Computed values

Formula, Space group, System, Functional, Remark, Result
antiparallel bilayer of H-WTe2 on GaS in AbbA CbC stacking, -, "stacking listed bottom to top, anions in uppercase, layers strained to a common in-plane lattice constant", rev-vdW-DF2, not checked against measurements, energy of the valence band top measured from the vacuum level above -4.947 eV; conduction band minimum relative to the top vacuum level -3.945 eV
reaction Al(CH3)2Cl* → Al(CH3)2* + Cl* on Al-terminated θ-CuAl2(001) precovered with 3.8 (Cp) per nm², -, supercell area of 1.83 nm², optB88-vdW//rev-vdW-DF2, "the same calculation in rev-vdW-DF2 missed its lab check on clean surfaces' barriers; the barrier may be far too high, as the path may not begin at the reactant's lowest pose; the surface itself rearranges; the layer rearranges into a higher form than its reference, and a lower one may exist; the search may have missed a lower arrangement of the layer; only an estimate, as no saddle converged; it binds differently on the clean surface; the clean surface's cell may differ in width", "transition-state destabilization relative to the clean surface, both energies referenced to the gas (positive = less stable) 1.16 eV"
carborundum (SiC), F4̄3m, "stretched along [210], otherwise unconstrained", RPBE, the same calculation in r2SCAN missed its lab check, "ideal tensile strength (ITS, first local maximum in true stress) 54.7 GPa"
amorphous ternary oxide containing indium and gallium in a mole ratio of 1 to 2, -, "In atom (with a share of the trapped electrons; neighbours O at 2.14, 2.18, 2.25 and 2.31 Å; nearest metal Ga at 2.71 Å; 1.82 Å from the defect) at an O vacancy (charge 0; the missing O was bonded to 1 In and 2 Ga; nearest metals Ga at 1.7 Å, In at 1.8 Å, Ga at 2.4 Å, Ga at 3.4 Å and Ga at 3.4 Å)", HSE06 on r2SCAN geometries, "such values missed their lab check, which had only other elements; a learned potential made the glass; it may ionize in a larger cell", ¹¹⁵In quadrupolar coupling constant C_Q -261 MHz; η (EFG) 0.70
baddeleyite (zirconium(IV) oxide), -, "Pd substitutional on Zr, charge -1, spin 1/2, about C1 symmetry, nucleus: O with 2 Zr at 2.00 to 2.08 Å and 1 Pd at 2.24 Å, 2.24 Å from the atom with the most spin", HSE06, -, PAW-sphere p spin population of the atom 0.104 electrons
gallium mononitride (GaN), -, "K substitutional on Ga, charge -1, spin 1/2, about Cs symmetry, nucleus: Ga with 4 N at 1.93 to 1.95 Å, 4.59 Å from the atom with the most spin, mean of 2 alike", DD-PBE0 on HSE06 geometries, "rough, as it's sensitive to the k-mesh; the isotropic part lacks core polarization", ⁶⁹Ga isotropic hyperfine coupling 3.07 MHz; ⁶⁹Ga anisotropic hyperfine parameter b (A∥ = a + 2b) 2.97 MHz
one C atom on suspended 1H-MoS₂ monolayer with a closest-spaced top–bottom pair of S vacancies, -, -, HSE06-D3(BJ) on r2SCAN+rVV10 geometries, "r2SCAN+rVV10 missed the one such barrier measured; only between two bound sites, not for getting free; partly strain, at r2SCAN+rVV10's lattice constant", penetration barrier through the sheet from the landing site 0.39 eV
otherwise H-saturated Ge(110), -, "reaction InCl3(g) → InCl2* + Cl* (dissociative adsorption) at two bonded surface atoms (bare Ge and bare Ge), 1.36 nm² supercell", r2SCAN+rVV10, -, length of the newly formed In-Ge bond in the product 2.59 Å; length of the newly formed Cl-Ge bond in the product 2.21 Å
amorphous In-Ga-Zn oxide (In:Ga:Zn = 2:1:2), -, "Ga atom (bonded to 4 O; 2.94 Å from the defect) at an O vacancy holding two H (charge +2; as one H on metal and a hydroxyl; the missing O was bonded to 3 In and 1 Zn; nearest metals Zn at 1.9 Å, In at 2.1 Å, In at 2.2 Å, Ga at 3.7 Å and In at 3.8 Å)", r2SCAN, "not checked against measurements; a learned potential made the glass; without the cell's charged background, about 0.2 eV higher per unit of positive charge; with the core hole its sign may differ", initial-state chemical shift of the Ga 1s binding energy from its mean in the defect-free film -0.12 eV; initial-state ΔBE(Ga 1s) vs. the same atom without the defect -0.03 eV
hafnium zirconate (HfZrO₄), Pc, "complex formed by an Y substitutional on Hf and interstitial H, polar orthorhombic phase, Hf and Zr in alternate (001) planes, charge -1, spin 1/2, about C1 symmetry, nucleus: O with 2 Zr at 2.11 to 2.30 Å and 2 Hf at 2.13 to 2.20 Å, 2.3 Å from the atom with the most spin", r2SCAN on HSE06 geometries, this charge is never the stable one; in a test radical the isotropic part was over 25% off the all-electron value, isotropic hyperfine parameter a for ¹⁷O -11.4 MHz; electron–nuclear dipolar coupling constant T for ¹⁷O (A∥ = A_iso + 2T) -3.30 MHz
O vacancy with Mg in place of Hf beside it near the interface of monoclinic HfO2(001) on amorphous SiO2, -, at a depth of 0.2 Å in monoclinic HfO₂ from interface 1, r2SCAN, one site in one model; a nearby site is lower; a lower state of another sort isn't counted; the same calculation in HSE06 missed its lab check, trap level Et(0/-2) above EV of monoclinic HfO₂ 3.18 eV
aluminium arsenide (AlAs), -, "Cr substitutional on Al, net magnetization 2 μB (q = +1), 3 μB (q = 0)", r2SCAN, "may be a broken-symmetry spin state; from an extrapolated curve; such barriers missed their lab check, and real ones can be far lower", "classical barrier to electron trapping by the defect in charge state +1, from configuration-coordinate curves 1.83 eV; Eb,p (classical, CC diagram, q = 0 before capture) 0.08 eV"